First-principles data

Calculations on Mg2Li15Si3 [R-3m] with PBE yield a mass density of 1.20 g/cm3, an energy above the convex hull of competing phases of 27 meV/atom, a cohesive energy of 2.21 eV atom⁻¹ and a DOS(EF) of 0.20 per eV per atom. With r²SCAN+rVV10, we obtain for half-Heusler BiNiY a mass density of 8.95 g/cm3, an energy above the convex hull of competing phases of -6 meV/atom and a cohesive energy of 4.70 eV atom⁻¹. With a learned potential, harmonic, on a structure that the potential relaxed and DFT didn't, we obtain for Ni4RbO8 [C2/m] (element: Ni) a lowest Γ-point optical phonon frequency from a machine-learned potential (negative if imaginary) of 42 cm-1, a highest Γ-point phonon frequency without LO-TO splitting (machine-learning potential) of 665 cm-1, a MLIP-predicted frequency of the softest cell-doubling mode (negative for an unstable mode) of 19 cm-1, an imaginary soft-mode frequency from an ML potential (most negative value, 0 if none) of 0 cm-1, a maximum phonon frequency (machine-learning potential) of 673 cm-1 and a MLIP-predicted mean phonon wavenumber of 416 cm-1. With PBE0, we obtain for Ba3Br2F4 [I4/mmm] a calculated electronic band gap of 6.94 eV. Calculations on Pa2Mo2O11 [Pmm2] with r2SCAN yield an E_form of -2.82 eV atom⁻¹. With a study of an altermagnet's splitting in HSE06 (with r²SCAN's k-mesh correction), we obtain for Fe2GeS4 [Pmn2_1] an average altermagnetic splitting ⟨ΔE⟩ from HSE06 of 0.030 eV. With PBE, we obtain for Nb2PdS5 [C2/m] an E_form of -0.91 eV atom⁻¹. Calculations on TiCo2Be [Fm-3m] with r2SCAN yield an E_form of -0.35 eV atom⁻¹. With PBE, we obtain for Th3K4O8 [C2/m] an average volume per atom of 20.3 Å^3/atom. With HSEsol, we obtain for Al2MgSe4 [Fd-3m] an E_form of -1.12 eV atom⁻¹. Calculations on W2K3Cl9 [R3] with r²SCAN+U yield a net magnetic moment μ of 0.00 Bohr magnetons per atom. With r²SCAN+rVV10, we obtain for ScLi3O3 [Pm-3m] an average volume per atom of 10.3 Å^3/atom.